DFT results

Calculations on a neutral Sc vacancy (6-fold site) in YSc4CuS8 [R3m] (28-atom cell, from the pure elements) with HSE (remark: doubtful: it includes the strain energy of another functional's geometry) yield a formation energy E_f of 9.5 eV. Calculations on the (1 0 1) facet of CaCo2Sb2 [I4/mmm] (11.8 Å film) with optPBE-vdW yield a magnetization M of 0.4 μ_B/atom. With HSE, we obtain for the (0 0 1) facet of CaTiF6 [Fm-3m] (12.3 Å film) a calculated energy gap of 6.7 eV. With vdW-DF-cx, we obtain for a nanosheet of CaMgP2Se6 [R3] (2 layers) a hole effective mass mh* harmonically averaged over directions of 0.803 m0. With r²SCAN, we obtain for the (11-20) facet of MnFe2Ni [P3m1] (7.3 Å film) a mean nearest-neighbour (NN) spacing of 2.436 Å, a film thickness (nucleus to nucleus) of 7.107 Å and a separation of the closest pair of atoms of 2.398 Å. With TM, we obtain for LaSbO4 [C2/c] an effective mass of electrons of 0.42 m0. Calculations on the Co_Li defect (site 1 of 2) in Li2BeSiTe4 [I-4] (1 in 8) with optB86b-vdW (remark: doubtful: it includes the strain energy of another functional's geometry) yield an energy of substitution of 2.8 eV. Calculations on Ti2MoCu [P4/mmm] with GGA-PBEsol yield a formation energy from the elements of -0.1 eV atom⁻¹. With r2SCAN+rVV10, we obtain for a neutral Mo-on-Se antisite (site 8 of 8) in TaWMo2Se8 [Cm] (24-atom cell, from the pure elements) a formation energy E_f of 4.0 eV. With r²SCAN, we obtain for the (0 0 1) facet of Mg4YPt2 [P4_2/mnm] (8.9 Å film) an electron work function of 3.8 eV. With GGA-PBEsol, we obtain for GaAlSb2 [Pmn2_1] a hole effective mass mh* harmonically averaged over directions of 0.121 m0, a Hill shear modulus of 29.70 GPa, a Young's modulus E in the Hill approximation of 75.05 GPa, a Poisson's ratio (Hill) of 0.264 and a calculated Vickers hardness (empirical relation) of 4.484 GPa. Experimentally, Al0.5Ga0.5Sb (alloy, F-43m) has a Knoop hardness of 335 kgf/mm² (polycrystal). Calculations on the Au_Pd defect in CaPd4Ge2 [P4_2/mnm] (1 in 16) with GGA-PBEsol yield a DOS within ~0.4 eV of EF of 0.458 states/eV per atom. Calculations on the V_Pt^{×} defect (site 2 of 5) in Pt7Ag5 [Pmm2] (36-atom cell) with vdW-DF yield a DOS within ~0.4 eV of EF of 0.719 states/eV per atom. Calculations on the (1 0 0) facet of TlSbF6 [C2/m] (15.3 Å film) with GGA-PBEsol yield a surface energy of 0.1 J/m2. With r2SCAN+rVV10, we obtain for the (1 1 0) facet of WAs [I4_1md] (5.9 Å film) (remark: doubtful: it includes the strain energy of another functional's geometry) a surface energy of 1.6 J/m2. Calculations on the (100) surface of Ti2RuSi2 [P4/mbm] (9.2 Å film) with N12 (remark: doubtful: it includes the strain energy of another functional's geometry) yield a surface energy of 2.8 J/m2. Calculations on Fe substituting for Ni in Ru3NiAl4 [I4/mmm] (1 in 4) with GGA-PBEsol yield a DOS within ~0.4 eV of EF of 0.557 states/eV per atom, a spin polarisation of the electronic states near the Fermi level of -14.91 %, a total spin moment per cell of 1.555 Bohr magnetons and a maximum atom-resolved spin moment of 1.316 Bohr magnetons. Calculations on LaSnSbO6 [P-31m] with GGA-PBEsol yield an atomic volume of 14 A^3/atom. With BEEF-vdW, we obtain for the (1 0 0) facet of LaNiSiN [P4/nmm] (3.8 Å film) a DOS within ~0.2 eV of EF of 0.348 states/eV per atom. With vdW-DF2, we obtain for Sn substituting for Ir in YIrAsO [P4/nmm] (1 in 8) a DOS within ~0.4 eV of EF of 0.341 states/eV per atom. With r²SCAN, we obtain for La2Pd4GaAs3 [C222] a unit-cell edge length a of 6.150 Å, a b of 6.170 Å and a c lattice constant of 10.29 Å. Calculations on the N_i^{×} defect in WGeAs [C2/m] (36-atom cell, from the pure elements) with DFT-LDA (remark: doubtful: it includes the strain energy of another functional's geometry) yield a formation energy E_f of 0.8 eV. Calculations on the (1 0 0) facet of orthorhombic CaPbO3 (8.9 Å film) with MS-B86bl yield a conduction band minimum below the vacuum level of 5.0 eV. Calculations on a neutral Se-on-Sn antisite in LaSnSe [P4/nmm] (24-atom cell) with HSE yield a DOS within ~0.4 eV of EF of 0.361 states/eV per atom. Calculations on Fe3Co2Pt4 [C2/m] with r²SCAN yield a formation energy from the elements of -0.3 eV atom⁻¹. Calculations on the (11-20) facet of CsScS2 [R3m] (13.4 Å film) with MGGAC yield a conduction band minimum below the vacuum level of 1.6 eV. With TM, we obtain for Ge substituting for B (site 2 of 2) in Ca4LuB3O10 [Cm] (1 in 6) (remark: doubtful: it includes the strain energy of another functional's geometry) an energy of substitution of 4.5 eV. With r2SCAN+SOC, we obtain for the As_N defect (site 4 of 8) in Y3Sc5N8 [Cm] (1 in 16) (remark: doubtful: it includes the strain energy of another functional's geometry) an energy of substitution of 4.0 eV. Calculations on the (1 1 0) facet of Zn2CdS3 [Cmc2_1] (17.5 Å film) with r²SCAN yield a surface energy of 0.5 J/m2. With PET-MAD-S 1.6 (machine-learned potential), we obtain for the (11-20) facet of CdHg2Zn2Se5 [R3m] (4.2 Å film) a surface energy of 0.2 J/m2. Calculations on the Cd_Se defect (site 1 of 2) in ε-InSe [P-6m2] (1 in 16) with r2SCAN+D3(BJ) (remark: doubtful) yield an energy of substitution of 2.8 eV. With HSE, we obtain for the (0 0 1) facet of CuIn2Sb2 [P2_1/c] (11.2 Å film) (remark: doubtful: it includes the strain energy of another functional's geometry) a surface energy of 0.4 J/m2.